According to r2SCAN meta-GGA, CaMg2Al in Cmcm (remark: metallic, and in good metals electrons carry most of the heat) has a bulk over shear modulus of 1.46, a longitudinal sound speed of 6.20 km/s, a transverse sound speed of 3.71 km/s, a mean sound speed of 4.11 km/s, a Debye temperature of 417 K and a minimum lattice thermal conductivity of 0.88 W/(m K).
At the r2SCAN+rVV10 level, rocksalt plutonium telluride shows an interband ε2 (0.5 eV) of 33, an interband ε2 (0.75 eV) of 35, an interband ε2 (1 eV) of 17, an interband ε2 (1.25 eV) of 11, an interband ε2 (1.5 eV) of 6.9 and an interband ε2 (2 eV) of 5.1.
According to r2SCAN meta-GGA, BaSr2RhO6 in P21/c has a largest spin moment within a sphere of 1.30 μB and a best other order less best altermagnet of -4.3 meV per magnetic atom.
At the r2SCAN meta-GGA level, HfTiAsP in P-6m2 shows an interband ε2 (3 eV) of 12 and an interband ε2 (5 eV) of 8.9.